Within LAK on r²SCAN geometries, an O atom (bonded to 1 In and 3 Zn; 1.67 Å from the defect) at interstitial H (charge +1; as a hydroxyl; nearest metals Zn at 2.5 Å, Zn at 2.5 Å, Zn at 2.5 Å, In at 2.6 Å and In at 2.7 Å) in amorphous InGaZnO_x (In/Ga/Zn molar ratio 2/1/2) (remark: such values missed their lab check; a learned potential made the glass; the structure isn't a minimum in HSE06) is found to have a ¹⁷O NMR quadrupolar coupling parameter C_Q of -2.13 MHz.
Within HSE06-D3(BJ)//r²SCAN+rVV10, the reaction O-[C3H9Si]* + Hf(NMe2)4 → O-Hf(NMe2)3* + [C3H9Si]NMe2 (Hf(NMe2)4 = tetrakis(dimethylamido)hafnium) at a full inhibitor layer of (dimethylamino)trimethylsilane (bound by SiMe3(NMe2) + H* → SiC3H9* + C2H7N; 3.0 per nm²), less one molecule per cell, on m-ZrO$_2$(-111) hydroxylated with 4.5 bridging OH nm⁻² (1.33 nm² surface unit cell) (remark: not checked against measurements; the separated products may be too high) is found to have a reaction energy from the separated reactants to the separated products of -0.59 eV.
A Ga atom (bonded to 5 O at 1.88 to 1.99 Å) in amorphous In-Ga-Zn oxide (In:Ga:Zn = 2:2:1) (defect-free, quenched sample 5) was studied in r2SCAN meta-GGA (remark: such values missed their lab check; a learned potential made the glass; the sign means little, as η is near 1), where its ⁷¹Ga quadrupolar coupling constant C_Q equals -16.8 MHz and its asymmetry parameter η of the electric field gradient tensor equals 0.93.
Within PBEsol + Kubo-Greenwood, random substitution of silicon by titanium in titanium silicide (TiSi$_2$) (Fddd, #70) (Si-site fraction 9%, overall site fraction 6.2/100, no phonons, direction-averaged) (remark: not checked against measurements) is found to have an electrical resistivity in the T → 0 limit of 128 uOhm cm and a residual electrical resistivity normalized by defect concentration of 21 μΩ cm per % of sites.
Within PBEsol + Landauer transport, the Σ29 (520)[001] symmetric tilt grain boundary in fcc Cu (remark: the same calculation in r2SCAN missed its lab check) is found to have a RA product of 0.147 fΩ m², a ⟨R⟩, average electron reflection probability of 14.4 % and a conductance per area from the Landauer formula of 0.9861 ×10¹⁵ S/m².
The band of the Si-H stretch of SiH2 bonded to two Si (4 modes per cell) at the reacting site before the step H* + H* → H2(g) (with one atom from each of two neighbouring top atoms that aren't dimerised (SiH-H and SiH-H); each site atom also has an outer H) on Si(001)-(2×1) surface covered with adsorbed hydrogen (2.4 nm² supercell) was studied in GGA-PBEsol, where its intensity-weighted average harmonic wavenumber equals 2096 cm⁻¹.
the gas-phase silylation RuCl4 + Si2H6 → Ru(SiH3)Cl3 + SiH3Cl was studied in PW6B95-D3(BJ)//ωB97X-D3(BJ) (remark: not checked against measurements; a ground state's spin is unsure; a species has a lower, rearranged form), where its enthalpy of reaction at 298 K equals -127.6 kJ mol⁻¹.
fluorine substituting for oxygen in amorphous indium gallium zinc oxide (In:Ga:Zn = 1:2:1) (charge -1, as a fluoride ion, with two electrons trapped near it, with F bonded to Ga at 2.01 Å, Ga at 2.17 Å, Zn at 2.49 Å) was studied in r2SCAN meta-GGA (remark: a learned potential made the glass; in a larger cell the conduction band may take its electrons), where its largest harmonic vibrational wavenumber with only the defect atoms free to move equals 305 cm⁻¹ and its Bader charge on that F atom equals -0.82 e.